First-principles data

r2SCAN+rVV10//rev-vdW-DF2 run on SiHF3* → SiHF2* + F* on Ir(211) (remark: not checked against measurements) finished: energy of reaction with all species adsorbed separately = -0.23 eV
optB88-vdW//rev-vdW-DF2 run on NH3* → NH2* + H* on Mo(110) precovered with 6.2 Br/nm², supercell area of 1.12 nm² (remark: not checked against measurements) finished: energy of reaction with all species adsorbed separately = -0.55 eV
RPBE//rev-vdW-DF2 run on reaction Ru(PhEt)(chd)* → Ru(cyclo[CH2CHCHCHCHCH])(PhEt)* + H* on Ru(10-15), PhEt: ethylbenzene, chd: 1,3-cyclohexadiene (remark: this method puts whole depositions too far uphill; a bond is so stretched that an adsorbate may be little more than its pieces) finished: energy of reaction with all species adsorbed separately = 0.03 eV
ωB97M-V//r2SCAN+rVV10 run on amorphous AlOF, ligand transfer F* + Sn(acac)2 → acac* + SnF(acac), which hands acac to a top Al atom (originally bonded to 4 F and 2 O), 1.39 nm² supercell (remark: not checked against measurements; one site of one small amorphous model; the product has a lower form; the starting site has a lower form) finished: ΔE_rxn (separated reactants → separated products) = 1.09 eV, desorption energy of the volatile product = 0.99 eV
rev-vdW-DF2//r2SCAN+rVV10 run on α-cristobalite SiO2(101) with 4.9 single silanols per nm², reaction O-SiMe3* + OH → O-SiMe2(CH2)* + H2O (hydrogen abstraction by a radical; following O-H* + SiMe3(NMe2) → O-SiMe3* + HNMe2; the grafted Si is bonded to one O of the surface), 1.63 nm² cell (remark: not checked against measurements) finished: ΔE_rxn from the separated reactants to the separated products = -0.89 eV, energy of the adsorbed products relative to the separated reactants, before desorption = -1.00 eV, desorption energy of the gas-phase product = 0.11 eV
RPBE//rev-vdW-DF2 run on the reaction CH3CH2CH2* → CH3CHCH2* + H* on Rh(111) (remark: not checked against measurements) finished: energy of reaction with all species adsorbed separately = -0.39 eV
optB88-vdW//rev-vdW-DF2 run on scission of CH2N* into CH2* and N* on the (011) face of IrSi terminated by Si (axes b < a < c) (remark: not checked against measurements) finished: energy of reaction with all species adsorbed separately = 0.87 eV
r2SCAN+rVV10//rev-vdW-DF2 run on *SiF3I → *SiF3 + *I on C54-TiSi2(111) (Si-terminated) (remark: not checked against measurements) finished: energy of reaction with all species adsorbed separately = -0.89 eV
optB88-vdW//rev-vdW-DF2 run on the reaction CH3CH(CH2)OH* → CH3C(CH2)OH* + H* on Co(0001) (remark: not checked against measurements) finished: energy of reaction with all species adsorbed separately = -0.34 eV
r2SCAN+rVV10//rev-vdW-DF2 run on reaction Ti(N(CH3)2)2(NH2)(Cp)* → Ti(N(CH3)2)2Cp(NH)* + H* on N/Ti-terminated TiN(100) (remark: this method puts whole depositions too far uphill) finished: energy of reaction with all species adsorbed separately = 0.27 eV
rev-vdW-DF2 run on reaction of adsorbed Mo(NH2)I4 to form adsorbed Mo(HI)(NH)I3 at the molybdenum/nitrogen-terminated (001) face of beta-phase Mo2N (remark: this method puts whole depositions too far uphill; the program warned about an electronic state) finished: energy of reaction with all species adsorbed separately = 1.70 eV
optB88-vdW//rev-vdW-DF2 run on surface reaction CHNH* → HCN* + H* on the Ni-terminated δ-Ni2Si(100) surface (axes b < a < c) (remark: not checked against measurements) finished: energy of reaction with all species adsorbed separately = 0.47 eV
RPBE//rev-vdW-DF2 run on Al(CH3)BrCl(a) → Al(CH3)Br(a) + Cl(a) on the Al-terminated (110) face of Al3Ti (remark: this method puts whole depositions too far uphill) finished: energy of reaction with all species adsorbed separately = 0.13 eV
rev-vdW-DF2 run on SiBr2Cl* → SiBr2* + Cl* on Si-terminated TiSi(210) (b < c < a) (remark: not checked against measurements) finished: energy of reaction with all species adsorbed separately = -0.18 eV
optB88-vdW//r2SCAN+rVV10 run on amorphous InGaZnO4 with 6.9 OH/nm², reaction O-H* + SiMe3(NMe2) → O-SiMe3* + HNMe2 (SiMe3(NMe2) = (dimethylamino)trimethylsilane), surface cell area 1.16 nm² (remark: not checked against measurements; one patch of a glass that a learned potential made; the slab has a lower form) finished: energy change of reaction from isolated reactants to adsorbed products = -1.59 eV, ΔE_rxn (separated reactants → separated products) = -0.96 eV, E_des of the gaseous product = 0.63 eV
r2SCAN+rVV10//rev-vdW-DF2 run on elementary step ScCl3* + H* → ScCl2* + HCl* on Al/Sc-terminated Al3Sc(111) (remark: this method puts whole depositions too far uphill) finished: energy of reaction with all species adsorbed separately = 2.58 eV